Computed values

Task: estimate the r²SCAN result for praseodymium calcium oxyborate (No. 8).
Answer: Kurtz–Perry effective second-harmonic generation coefficient d$_{KP}$ 1.60 pm/V, d$_{max}$ for E(2ω) ∥ E(ω) 2.34 pm/V and nonlinear optical Miller delta δ$_{M}$ 0.186 pm/V

Task: estimate the r2SCAN + SOC result for hole carriers in ordered Mg$_{0.25}$Cd$_{0.75}$O (No. 215) (remark: The undoped crystal's own electrons and holes change the coefficient by 10 μV/K or more up to 10¹⁸ per cm³ at 600 K and up to 10¹⁹ at 900 K, and the second set's often at heavier doping and lower temperature too. Those values, of which some even have their sign reversed, hang on the gap, and on giving electrons and holes the same relaxation time. r2SCAN usually makes a gap too narrow. HSE06 gives these bands a gap of 1.83 eV).
Answer: S (600 K, doping 1e+18 cm⁻³) 840 μV K⁻¹, S (600 K, doping 1e+19 cm⁻³) 665 μV K⁻¹, S (600 K, doping 1e+20 cm⁻³) 467 μV K⁻¹ and S (600 K, doping 1e+21 cm⁻³) 268 μV K⁻¹

Q: What does HSE06 + SOC give for hole carriers in AACH (No. 62)?
A: The S (900 K, doping 1e+18 cm⁻³) is 805 μV K⁻¹, the S (900 K, doping 1e+19 cm⁻³) is 607 μV K⁻¹, the S (900 K, doping 1e+20 cm⁻³) is 409 μV K⁻¹ and the S (900 K, doping 1e+21 cm⁻³) is 210 μV K⁻¹.

Task: estimate the r²SCAN result for CaLu$_{2}$O$_{4}$ (No. 62) (T/K = 300).
Answer: lattice thermal conductivity along the a axis within a single 100 nm grain 1.5 W m⁻¹ K⁻¹, κ$_{L}$ along b in a single 100 nm grain 4.3 W m⁻¹ K⁻¹ and κ$_{L}$ along c in a single 100 nm grain 1.5 W m⁻¹ K⁻¹

Task: estimate the r2SCAN + SOC result for conduction electrons in barium metatantalate (No. 55).
Answer: S (300 K, doping 1e+18 cm⁻³) -608 μV K⁻¹, S (300 K, doping 1e+19 cm⁻³) -410 μV K⁻¹, S (300 K, doping 1e+20 cm⁻³) -216 μV K⁻¹ and S (300 K, doping 1e+21 cm⁻³) -73 μV K⁻¹

Q: What does r2SCAN+rVV10 give for ZrRuI$_{6}$ (No. 157) (T/K = 300)?
A: The median v$_{g}$ (heat carriers, highest-κ direction) is 1.6 km/s and the median lifetime of the phonons responsible for heat conduction along the easiest heat-flow direction is 12 ps.

Q: What does r2SCAN and r2SCAN+rVV10 give for boron nitride (No. 187)?
A: The highest LO frequency of the IR-active modes is 1622 cm^-1.
Experimentally, BN (zinc blende, F-43m) has a zone-centre LO phonon of 162 meV (approximate, Raman spectroscopy).

Task: estimate the r²SCAN result for ZnB4O7 (Cmcm) (at 600 K).
Answer: lattice thermal conductivity along the a axis within a single 100 nm grain 7.2 W m⁻¹ K⁻¹, κ$_{L}$ along b in a single 100 nm grain 7.1 W m⁻¹ K⁻¹ and κ$_{L}$ along c in a single 100 nm grain 8.5 W m⁻¹ K⁻¹